First-principles data

Calculations on gaseous NbC13H31O5, the monomer of Nb2(OiPr)8(OMe)2 (from the crystal with space group P-1, 1 formula unit per primitive cell, hypothetical packing copied from the Ta analogue) with rev-vdW-DF2 yield a total dipole moment μ$_{tot}$ of 0.86 D and a harmonic wavenumber of the lowest-frequency vibrational mode of 11 1/cm.